cubic silver (Fm-3m), Ga_Ag–In_Ag defect pair, 108-site supercell by DFT-r2SCAN (remark: this method missed its lab check on indium's pairs in Cu and Ag) => binding energy E_b in the most energetically favorable arrangement identified (positive values indicate attraction) 0.006 eV
CF3 adsorbed on bare NiAl(110), coverage 1.08 per nm², intact by r2SCAN+rVV10 (remark: at best metastable, as a reacted form is lower in r2SCAN+rVV10) => net atoms-in-molecules (Bader) charge on the adsorbate -0.81 e, adsorbate-induced work-function shift, Δφ 0.70 eV, modulus of the adsorbate's Hirshfeld-projected spin magnetic moment 0.00 μ_B
the aqueous equilibrium [Co(H2O)6]²⁺ + C3H3N2⁻ ⇌ [Co(C3H4N2)(OH)(H2O)4]⁺ + H2O, ligand, in any protonation state: imidazole by PBE0-D3(BJ)/SMD//B3LYP-D4 with 12 explicit outer waters (remark: the same calculation in ωB97M-V/SMD missed its lab check; the method's mean absolute error on like measurements is 2.2 log units) => log10 of the stability constant at 25 °C 10.3
the gas-phase ion-pair formation e⁻ + Ga(NMe2)3 → Ga(NMe2)2⁺ + NMe2⁻ + e⁻ by ωB97M-V//ωB97X-D3(BJ) (remark: not checked against measurements) => thermochemical threshold at 0 K 8.91 eV
Si0.5Ge0.5(100) passivated with OH on the Si end and H on the Ge end of every dimer, switching sides from one dimer to the next in the row, O atom (in C5H8O2; bonded to C, and to Si of the surface; accepting an H bond from O) of reacted acetylacetone (enol) (inserted into a surface Ge-Si bond), coverage 0.82 per nm² by r2SCAN ΔSCF on r2SCAN+rVV10 geometries (remark: not checked against measurements; one random arrangement of the alloy; other products may be lower) => O 1s XPS chemical shift from O bound to C in gas-phase acetylacetone (Hacac) -0.93 eV, initial-state part of the O 1s shift (relative to O bonded to C in gaseous Hacac) 0.91 eV, final-state (screening) part of the O 1s shift (relative to O bonded to C in gaseous Hacac) -1.84 eV
interstitial H in amorphous In-Zn oxide (In:Zn = 1:3), 153-atom sample no. 2 by DD-PBE0 (remark: a learned potential made the glass; the activation energy is too high, to judge by measurements) => long-range migration barrier from the lowest-energy site, charge state +1 1.53 eV
the gas-phase dissociation IrBr → Ir + Br by PBE0-D3(BJ)//ωB97X-D3(BJ) (remark: not checked against measurements; includes a large, rough spin-orbit shift) => bond dissociation energy D_0 3.03 eV
dissociation of Al(N(CH3)2)Cl* into Al(N(CH3)2)* and Cl* on Al/Ir-terminated IrAl(110) by rev-vdW-DF2 => Al-Cl bond length in the transition state (breaking bond) 2.68 Å, TS imaginary mode frequency with a frozen slab (absolute value) 93 cm^-1, q_Bader(ads) at the TS 0.61 e, change in forward activation energy on including zero-point energy -0.04 eV
bare C54-phase TiSi2(001), bis(acetylacetonato)dicarbonylruthenium adsorbed, 1.57 nm² cell, gas at 10 Pa by transition-state theory on optB88-vdW//r2SCAN+rVV10 (remark: not checked against measurements; a lower, reacted state exists; includes a rearrangement of the surface; the adsorbed molecule has a nearly broken bond; the slab has a lower form) => log10 of the equilibrium fractional coverage by the intact molecule at 250 °C, ignoring reactions 0.0
Al-doped polar orthorhombic (Pca2_1) Hf0.5Zr0.5O2 with Al on 6.25% of cation sites, compensating vacancies on 1.56% and uncompensated vacancies on 3.12% of the O sites, stress-free, one quasi-random Hf15Zr15Al2O61 cell, uniform polarization reversal through the tetragonal structure by DFT-PBEsol (remark: not checked against measurements) => polarization switching barrier 64.7 meV per formula unit, total energy change on polarization reversal with the dopant configuration frozen 54.8 meV per formula unit, c-axis spontaneous polarization, half the polarization change on switching 51.9 μC cm⁻²
gas-phase reaction Ru(C2H5)Cp(CO) + HOSiH2OSiH2OH → RuH(OSiH2OSiH2OH)(C2H5)Cp(CO), second reactant: a molecular model of a pair of neighbouring silanols; surface modeled: silica by ωB97X-D3(BJ) => Hirshfeld charge q_Ru in reactant 1 0.29 e, bond distance d(H–O) (reactant 2, reacting bond) 0.97 Å, Mayer bond order of the reacting H-O bond in the second reactant 0.93
wet-etch step in which HF in water breaks the Ga-P bond of the GaP cluster model Ga(OH)2(H2O)-PH2, no further explicit waters, etchant at 1 mol/L, a path on which the metal first binds the new group by r2SCAN-D4/SMD//B3LYP-D4 (remark: this method missed its lab check; the metal has fewer neighbors than in many solids, so may react far more easily than its film; the metal may hold too few waters; ωB97M-V's barriers on metals are below measured ones) => effective activation Gibbs energy at 25 °C (maximum rise above the lowest preceding minimum, reactants included) 63.0 kJ/mol, common logarithm of the transition-state theory (TST) rate per bond per second in 1 molar etchant at 25 °C 1.8
Langmuir–Hinshelwood step SiI* + H* → HI* + Si* on Si-terminated tetragonal WSi2(112) by r2SCAN+rVV10//rev-vdW-DF2 (remark: the same calculation in rev-vdW-DF2 missed its lab check; only an estimate, as no saddle converged) => activation energy E_a (reference: reactants adsorbed separately) 1.63 eV
amorphous indium gallium zinc oxide with an atomic ratio of In:Ga:Zn = 1:4:1, Ga atom (bonded to 4 O; 3.58 Å from the defect) at interstitial H (charge +1; as a hydroxyl; nearest metals Ga at 2.5 Å, Zn at 2.5 Å, In at 3.0 Å, Ga at 3.4 Å and In at 3.4 Å) by DFT-r2SCAN (remark: not checked against measurements; a learned potential made the glass; without the cell's charged background, about 0.2 eV higher per unit of positive charge; with the core hole its sign may differ) => initial-state Ga 1s core-level binding energy shift relative to the Ga average in the defect-free film 0.14 eV, ΔE_B(Ga 1s, initial state) with respect to the same site in the defect-free cell 0.12 eV
trimethylsilylated α-cristobalite SiO2(101) (2.4 OSiMe3/nm², 2.4 OH/nm²), Cl atom (bonded to Al; one of 3 alike) of intact adsorbed AlCl3, coverage 0.61 per nm² by r2SCAN ΔSCF on r2SCAN+rVV10 geometries (remark: not checked against measurements; one of several forms of this termination) => Cl 2p3/2 binding energy shift relative to Cl bonded to Al in gas-phase AlCl3 -2.27 eV, initial-state Cl 2p3/2 chemical shift referenced to Al-bonded Cl in the free AlCl3 molecule -1.38 eV, screening contribution to the Cl 2p3/2 binding energy shift with respect to Cl bound to Al in gaseous AlCl3 -0.89 eV
neutral Be atom interacting with a neutral In atom in vacuum, lowest electronic state found, relative to the separate atoms by scalar-relativistic MP2 (remark: not checked against measurements) => E_int at R = 0.125 Å 8973.5 eV, E_int at R = 0.15 Å 6531.3 eV, E_int at R = 0.2 Å 3880.9 eV, E_int at R = 0.25 Å 2476.8 eV, E_int at R = 0.3 Å 1635.6 eV, E_int at R = 0.35 Å 1118.7 eV
Zr3Cu2Zn (Fd-3m), r2SCAN structure by PBEsol + Boltzmann transport with a constant relaxation time (remark: the same calculation in r2SCAN missed its lab check on Hall coefficients for a constant mean free path) => ordinary Hall effect (OHE) coefficient at 295 K (weak field, negative for electrons) 0.561 ×10⁻¹⁰ m³/C
a Si dangling bond (backed by two C and one N) near the interface of nitrided SiO2 on 4H-SiC(11-20), 0.6 Å into the 4H-SiC from interface 1, total charge 0, reaction: Si• + H2O → Si-OH + H by RPBE (remark: one path at one site in one model; an end point may not be fully relaxed; more than one step, with one saddle converged; not checked against measurements) => transition-state energy relative to the isolated neutral dangling bond and gas-phase H2O 1.51 eV
aqueous-phase ligand exchange between [Zr(OH)4(H2O)2] and NH2OH yielding [Zr(NH2O)(OH)3(H2O)2] + H2O, ligand, in any protonation state: hydroxylamine by r2SCAN-D4/SMD//B3LYP-D4 with no outer waters (remark: not checked against measurements, and ωB97M-V/SMD's mean absolute error on binding constants is 8.1 log units) => decadic logarithm of K_eq at 25 °C 2.6
surface reaction Al(CH3)Cl_ads → AlCl_ads + CH3_ads over Mo(321) by r2SCAN+rVV10//rev-vdW-DF2 (remark: the same calculation in rev-vdW-DF2 missed its lab check) => reaction barrier measured from the adsorbed reactant 0.20 eV
diamond cubic silicon, vacancy–hydrogen defect pair (V_Si–H_i), charge 0, spin 1/2, about Cs symmetry, nucleus: Si with 4 Si at 2.36 Å, 5.9 Å from the atom with the most spin, mean of 2 alike by PBEsol on HSE06 geometries (remark: the isotropic part lacks core polarization) => isotropic hyperfine constant a(²⁹Si) -14.0 MHz, b(²⁹Si) (A∥ = a + 2b) -2.01 MHz
orthorhombic hafnium diphosphide (Pnma) by r2SCAN+rVV10//rev-vdW-DF2 (remark: not checked against measurements) => ΔG_f at T = 200 °C (harmonic, reference states: solid Hf, black P) -1.025 eV per atom, ΔG_f at T = 300 °C (harmonic, reference states: solid Hf, black P) -1.020 eV per atom, ΔG_f at T = 400 °C (harmonic, reference states: solid Hf, black P) -1.016 eV per atom
gas-phase ion-pair formation e⁻ + BH(NMe2) → B(NMe2)⁺ + H⁻ + e⁻ by CCSD(T)//ωB97X-D3(BJ) (remark: not checked against measurements) => thermochemical threshold at 0 K 10.61 eV
the 180° domain wall on (010) in polar orthorhombic (Pca21) HfO2, with the tetragonal pattern reversed and the polar layers in register, which is locally Pbca, strained across the polar axis by 0% along a and +1.5% along b by r2SCAN+rVV10 => mean Hf bond length in the bulk-like region of a domain 2.150 Å, mean Hf bond length at the domain wall 2.148 Å, ⟨d(Hf)⟩, saddle point of wall motion 2.139 Å
Si52N56H16 model of Si-rich a-SiN:H with 13% hydrogen content, reaction Si-Si + H2O → Si-OH + H-Si of one molecule with one Si-Si bond, at one 2.5 Å bond picked as typical, with the attacked Si bonded to 3 N and 1 Si, and the leaving Si to 3 N and 1 Si at angles of 81°, 109° and 133° to the bond by r2SCAN+rVV10 (remark: not checked against measurements; the glass is a bond-switching model) => reactant complex energy with respect to the isolated molecule and the empty glass -0.73 eV
reaction Al(C2H5)(EtCp)* → Al(C2H5)* + (EtCp)* on Al/Co-terminated CoAl(110) by optB88-vdW//rev-vdW-DF2 (remark: this method puts whole depositions too far uphill; the program warned about an electronic state) => energy of reaction with all species adsorbed separately 0.02 eV
SiGe (F-43m) with B on 3.7% of the Si sites (8.7×10²⁰ cm⁻³), ordered alloy, periodic array of neutral dopants, at the undoped r2SCAN lattice, no spin-orbit coupling by LAK on r2SCAN geometries (remark: not checked against measurements) => energy shift of the top of the valence band on doping, with the cores of the host atoms lined up 0.088 eV, spectral weight retained by the valence band edge 99 %, B share of the VB edge 2.1 %, change in CBM energy due to doping, with the host atom cores as reference 0.071 eV, CBM spectral weight 99 %, CBM weight on B 0.8 %
gaseous ZrFCl2, name: dichlorofluorozirconium by CCSD(T)//ωB97X-D3(BJ) (remark: not checked against measurements; a ground state's spin is unsure) => electron affinity (adiabatic) 1.36 eV, VDE (anion) 1.44 eV
cubic tungsten mononitride (Pm-3m), bound H–vacancy pair, with the vacancy on the W site,, H next to 3 W, host N displaced off the lattice sites by DFT-r2SCAN => shortest hydrogen-tungsten distance 1.91 Å, distance from H to the nearest ideal N lattice site (vacant) 0.21 Å, distance from H to the nearest W vacancy 2.3 Å
amorphous indium gallium zinc oxide with an atomic ratio of In:Ga:Zn = 2:2:1, O atom (neighbours Ga at 1.90 Å (which has 4 O), In at 2.13 Å (4 O), Ga at 2.19 Å (5 O), In at 2.37 Å (6 O); 2.39 Å from the defect) at interstitial H (charge 0; as H on metal; nearest metals In at 2.3 Å, Ga at 2.3 Å, In at 2.4 Å, Ga at 2.4 Å and Ga at 2.9 Å) by HSE06 on r2SCAN geometries (remark: a learned potential made the glass; this form is never the stable one in HSE06) => integrated s spin density within the atom's PAW sphere 0.003 electrons, p-projected spin density integrated over the atomic PAW sphere 0.069 electrons
monoclinic IGZO (P2/m), substitutional nitrogen on the oxygen site (N_O), with its cations ordered, on the O site with 2 Ga + 2 Zn neighbours at a mean 1.99 Å, net spin 2 μB at charge +3 and 1 μB at charge +2 by HISS + one-dimensional multiphonon theory with HSE06 coupling (remark: one charge is never the lowest (negative U); the spin is unsure; an unsure charge correction; other routes probably dominate; depends on where the coupling is taken; such values missed their lab check badly, and real capture can be far faster) => direct nonradiative multiphonon electron capture cross section at T = 300 K, initial charge state +3 3.6e-16 cm²
gaseous Ti(NH2)⁺, cation of: amidotitanium by ωB97M-V//ωB97X-D3(BJ) => ground state multiplicity M 3